First-principles data

We ran HSE06 on a Si vacancy with added 3 H near the interface of SiO2 on the polar faces of 4H-SiC (0.7 Å into the 4H-SiC from interface 1, the Si face, (0001), of 4H-SiC against SiO2) (remark: one site in one model; the passivant doesn't stay bonded at the defect; the defect moves or rebonds away from this site; its rebonding leaves an atom further out short of a bond; its depth differs with its charge; this method missed its lab check) and found that its isotropic C-13 hyperfine coupling of the atom with the most spin (charge state +4) is 106.3 MHz.